Simulation summary

At the DFT-r2SCAN level, IrInO4 [Cmmm] shows a cell volume per atom of 11.9 Å³/atom.
At the rev-vdW-DF2 level, CuPtBa2 [R3m] shows a cell volume per atom of 35.5 Å³/atom.